transition-state theory on ωB97M-V//r2SCAN+rVV10 gives the reaction [C4H10O3P]* + Mo(CO)6 → [C4H10O3P]Mo(CO)5* + CO at a full inhibitor layer of butylphosphonic acid (bound by BuPO3H2 + OH* → PC4H10O3* + H2O; 3.4 per nm²), less one molecule per cell, on amorphous SiO2 surface with an OH density of 4.1 nm⁻² (in-plane cell area 1.45 nm², pressure of the gas 10 Pa) (remark: not checked against measurements; an unconfirmed saddle; one patch of a glass that a learned potential made; the slab has a lower form; with estimated vibrations) an Arrhenius activation energy Ea with the adsorbed state as initial state, T = 250 °C of 1.38 eV, a log10 of the rate constant from the adsorbed state in s⁻¹ at 250 °C of -0.9, a log kb (base 10, backward reaction, s⁻¹) at 250 °C of 5.9 and a log10 of the reaction probability at 250 °C of -8.8.